First-principles data

- Tc2SmSi2 in I4/mmm, #139, no spin: r2SCAN theoretical density 7.66 g cm⁻³, DOS at EF 0.885 per eV per atom
- SbCl4F in I4/m: optB86b-vdW theoretical density 3.08 g cm⁻³, energy relative to competing phases 13 meV per atom